Simulation summary

Crystal	Symmetry	System	Functional	Remark	Result
Hg$_2$CdS$_3$ (mercury cadmium sulfide)	Cc	-	HSE06 with spin–orbit coupling	-	Seebeck coefficient S of the undoped material at 600 K -552 uV/K; Seebeck coefficient S of the undoped material at 900 K -345 uV/K
D019 MoIr$_3$	-	-	r2SCAN meta-GGA	-	resistivity at 300 K with current parallel to a 15 μΩ cm; resistivity ρ$_c$ at T = 300 K 15 μΩ cm
SrSnS$_3$ (strontium tin sulfide)	Pnma	p-type transport	HSE06 with spin–orbit coupling	-	maximum power factor divided by relaxation time at 300 K 15 ×10¹⁰ W/(m K² s); maximum power factor divided by relaxation time at 600 K 28 ×10¹⁰ W/(m K² s); maximum power factor divided by relaxation time at 900 K 38 ×10¹⁰ W/(m K² s)
Mo$_3$Te$_2$Se$_2$S$_2$	P3m1	-	r2SCAN with spin–orbit coupling	The undoped crystal's own electrons and holes change the coefficient by 10 μV/K or more up to 10²⁰ per cm³ at 300 K, up to 10²¹ at 600 K and up to 10²¹ at 900 K, and the second set's often at heavier doping and lower temperature too. Those values hang on the overlap, and on giving electrons and holes the same relaxation time. r2SCAN can close a real gap. HSE06 gives these bands no gap	Seebeck coefficient S (undoped, DOS scattering, 300 K) -61 uV/K; Seebeck coefficient S (undoped, DOS scattering, 600 K) -66 uV/K; Seebeck coefficient S (undoped, DOS scattering, 900 K) -67 uV/K
In$_4$SnS$_8$ (indium tin sulfide)	R3m	p-type transport	r2SCAN with spin–orbit coupling	The undoped crystal's own electrons and holes change the coefficient by 10 μV/K or more up to 10¹⁸ per cm³ at 600 K and up to 10¹⁹ at 900 K, and the second set's often at heavier doping and lower temperature too. Those values, of which some even have their sign reversed, hang on the gap, and on giving electrons and holes the same relaxation time. r2SCAN usually makes a gap too narrow. HSE06 gives these bands a gap of 1.26 eV	S (900 K, doping 1e+18 cm⁻³) -306 uV/K; S (900 K, doping 1e+19 cm⁻³) 373 uV/K; S (900 K, doping 1e+20 cm⁻³) 440 uV/K; S (900 K, doping 1e+21 cm⁻³) 248 uV/K
Mo2Ga2C	P63/mmc	C 1s core level, reference: graphite, in space group 194	r2SCAN meta-GGA	-	Fermi-referenced E$_B$ 283.62 eV; binding energy shift ΔE$_B$ -0.78 eV; initial-state contribution to the binding energy shift 0.40 eV; final-state part of the XPS binding energy shift -1.17 eV
Mg$_2$Si$_2$AsP$_3$	C2	electrons as charge carriers	HSE06 with spin–orbit coupling	-	S (600 K, doping 1e+18 cm⁻³) -450 uV/K; S (600 K, doping 1e+19 cm⁻³) -257 uV/K; S (600 K, doping 1e+20 cm⁻³) -108 uV/K
InAl$_2$F$_9$ (indium aluminum fluoride)	P321	-	r2SCAN meta-GGA	-	electronic part of the relative permittivity (ε$_{el}$) 2.02; ε$_0$ − ε$_∞$ 3.03; optical refractive index 1.42; birefringence δ 0.016; below-gap reflectance 0.030; electronic polarisability 8.89 Å³ per formula unit
Ba$_2$NiTe$_4$O$_{10}$Cl$_2$	P-1	-	r2SCAN+U	-	net spin moment 0.0 μB/atom
Cs$_3$GaSe$_3$ (cesium gallium selenide)	P2$_1$/c	-	r2SCAN+rVV10	-	cesium phonon band centre 55 cm⁻¹; gallium phonon band centre 174 cm⁻¹; selenium phonon band centre 117 cm⁻¹
SrLaAl$_3$O$_7$ (strontium lanthanum aluminum oxide)	Cmm2	-	r2SCAN meta-GGA	-	rms vibrational amplitude of strontium along a single axis at T = 298 K 0.084 Å; rms vibrational amplitude of lanthanum along a single axis at T = 298 K 0.075 Å; rms vibrational amplitude of aluminum along a single axis at T = 298 K 0.068 Å; rms vibrational amplitude of oxygen along a single axis at T = 298 K 0.088 Å
Cu$_2$CdO$_4$ (copper cadmium oxide)	I4$_1$/amd	electrons as charge carriers	HSE06 with spin–orbit coupling	-	maximum power factor divided by relaxation time at 300 K 18 ×10¹⁰ W/(m K² s); maximum power factor divided by relaxation time at 600 K 46 ×10¹⁰ W/(m K² s); maximum power factor divided by relaxation time at 900 K 77 ×10¹⁰ W/(m K² s)